DFT results

- SnGeSiN$_4$ (space group P2$_1$/m), (010)-oriented surface, thickness t = 7.9 Å: DFT (PBE) conduction band minimum below the vacuum level 5.49 eV
- antifluorite Na2Se (space group Fm-3m): HSE06@PBE calculated lowest direct band-gap energy E$_{dir}$ 2.947 eV
- ilmenite-type lithium metaarsenate (space group R-3), Ge-on-As substitution (GeAs), 1-in-8 replacement: DFT-LDA ΔE$_{sub}$ 0.95 eV
- Ta2SSe3 (space group Pm), sheet, 1 layer: rev-vdW-DF2 (remark: doubtful) E$_{vac}$ − E$_F$ 5.72 eV
- Ba$_2$SrSn$_3$O$_9$ (space group P-3m1): DFT (PBE) electron band mass 0.15 m_0
- Sn2SiGe5 (space group P3m1): r2SCAN meta-GGA mass density 5.152 g cm⁻³, mean nearest-neighbour distance 2.504 angstrom, lattice parameter a 4.141 angstrom, unit-cell edge length c 13.64 angstrom, average distance d$_{avg}$ from Ge to the 4 nearest atoms 2.538 angstrom, average distance d$_{avg}$ from Si to the 4 nearest atoms 2.472 angstrom
- Al2AsSb (space group R3m), (11-20) surface, 4.2 Å film: DFT (PBE) conduction band minimum below the vacuum level 3.68 eV
- TaNbCN (space group P3m1), neutral Nb vacancy defect (VNb), vs. pure elements, 36 atoms/cell: DFT (PBEsol) formation energy E$_f$ 3.59 eV
- In$_3$Al$_3$SbP$_2$As$_3$ (space group P31m): DFT (PBE) reciprocal of the direction-averaged inverse hole effective mass 0.183 m_0
- TaAsCl (space group R3m), atomically thin sheet, layer number N = 1: r2SCAN meta-GGA (remark: doubtful) E$_{vac}$ − E$_F$ 5.18 eV
- Al$_5$P$_2$As$_2$Sb (space group Imm2), (010)-oriented surface, thickness t = 4.0 Å: DFT (PBEsol) ionisation energy 4.94 eV
- Bi$_2$ScAlO$_6$ (space group R3): MACE-MPA-0+D3(BJ) (machine-learned potential) average volume per atom 12.5 A^3/atom
- Ca$_3$AsCl$_3$ (space group Pm-3m), O-on-Cl substitution (OCl), 1-in-12 replacement: DFT (PBEsol) ΔE$_{sub}$ 0.92 eV
- InLiO (space group P4/mmm), (110)-oriented surface, thickness t = 10.4 Å: DFT (PBE) electronic density of states near the Fermi level (within about 0.2 eV) 0.171 states/eV per atom
- MnFeTe$_2$ (space group P-3m1), (11-20)-oriented surface, thickness t = 6.2 Å: DFT (PBE) specific surface energy 0.62 J m-2
- InRu (space group Pm-3m): DFT (PBEsol) (remark: doubtful) electronic density of states near the Fermi level (within about 0.4 eV) 0.929 states/eV per atom